Sr2La2LiCuS2Te4 in #38, 1 + 1 superlattice; HSE06 hybrid DFT; calculated band gap: 1.53 eV
Nb6AlSb in #210, 2 + 2 superlattice; HSE06 hybrid DFT; calculated band gap: 0.00 eV